Calculated properties

1. bare anatase-phase TiO2 (101) substrate, surface Ti atom (bonded to 5 O, and to O of the adsorbate; 0.9 Å below the adsorbate-free surface's top heavy atom; one of 2 alike) beside intact adsorbed W(CO)6, 0.86 nm⁻² coverage: r2SCAN on r2SCAN+rVV10 geometries (remark: less sure, as electrons probably drifted into a level that the hole pulls down) Bader charge of Ti (with the core hole, counting its charge) 2.06 e
2. bare, unpassivated (100) TiN, surface Ti atom (bonded to 5 N, and to Cl of the adsorbate; level with the adsorbate-free surface's top heavy atom; one of 3 alike) beside intact adsorbed InCl3, 0.86 nm⁻² coverage: r2SCAN on r2SCAN+rVV10 geometries (remark: partly dissociated, with a bond stretched by over 18%) Bader charge of Ti (ground state) 1.91 e, Bader charge of Ti (with the core hole, counting its charge) 1.53 e, range of the initial-state Ti 2p3/2 shifts over the like atoms (highest less lowest) 0.06 eV